Compound  Space group  Case  Functional  Remark  Result
tetragonal Mg3AgCu2  P4/mmm, no. 123  (110) face, t_film = 4.4 Å  MACE-MPA-0 (machine-learned potential)  -  surface energy σ 0.8 J m⁻²
rhombohedral InBiO2  R-3m, no. 166  Pb atom occupying an In lattice site, 1-in-7 replacement  OFR2  doubtful: it includes the strain energy of another functional's geometry  ΔE_sub 1.7 eV
MnNb2S6  -  neutral S-site vacancy (site 1 of 3) in a sheet, supercell of 27 atoms  GGA-PBEsol  not the ground state  work function Φ 5.4 eV
rhombohedral barium hafnium sulfide  R-3c, no. 167  (10-10) face, t_film = 4.1 Å  HSE  -  surface energy σ 0.4 J m⁻²
LaNiGe2  Pnma  (010) surface, 10.5 Å film  PET-OMat-S (machine-learned potential)  -  surface energy σ 1.0 J m⁻²
trigonal HfNb3Mo2N6  P3m1, no. 156  -  r²SCAN  -  density of states N(E) averaged over approximately E_F ± 0.4 eV 0.378 states/eV per atom
triclinic lithium aluminum molybdate  P-1, no. 2  Ta atom occupying a Mo lattice site (site 1 of 2), 1-in-8 replacement  r²SCAN  -  ΔE_sub -0.5 eV
monoclinic CaMg5La2  C2/m, no. 12  -  r2SCAN+rVV10  -  density of states N(E) averaged over approximately E_F ± 0.4 eV 0.781 states/eV per atom
monoclinic CsRbK2Pt2Te4  C2, no. 5  -  SOGGA11  doubtful  harmonic mean of the directional hole effective masses 1.112 m₀
hexagonal BaPtZn  P63/mmc, no. 194  neutral Ba-site vacancy, supercell of 24 atoms  HSE  doubtful  density of states N(E) averaged over approximately E_F ± 0.4 eV 0.256 states/eV per atom
orthorhombic MgHgSe2  Pmn21, no. 31  Sb atom occupying a Se lattice site (next to 1 Hg and 3 Mg), 1-in-16 replacement  PET-MAD-S 1.6 (machine-learned potential)  -  ΔE_sub 2.7 eV
tetragonal chromium oxytrifluoride  P41, no. 76  -  rVV10  -  highest spin magnetic moment among all atomic sites 0.972 μB
orthorhombic NaCdAs  Pnma, no. 62  (001) face, t_film = 16.0 Å  r2SCAN+rVV10+SOC  doubtful: it includes the strain energy of another functional's geometry  surface energy σ 0.6 J m⁻²
rhombohedral LaBiAl2O6  R3, no. 146  -  r²SCAN  -  unit-cell parameter a 5.371 angstrom; unit cell dimension c 13.15 angstrom
In4GaScN6  Pmm2  -  HSE  -  mass density 6.249 g/cc; ⟨d_NN⟩ 2.069 angstrom; unit-cell parameter a 3.453 angstrom; unit-cell edge length b 10.39 angstrom; unit cell dimension c 4.875 angstrom; average bond length from Ga to its 4 closest atoms 1.990 angstrom
tetragonal Ta3W2Mo  P4/mmm, no. 123  -  MACE-MPA-0 (machine-learned potential)  -  shear modulus (VRH average) 88.31 GPa; VRH Young's modulus 240.3 GPa; stiffness matrix element C11 470.8 GPa; stiffness matrix element C12 195.9 GPa; stiffness matrix element C13 197.0 GPa; stiffness matrix element C33 470.5 GPa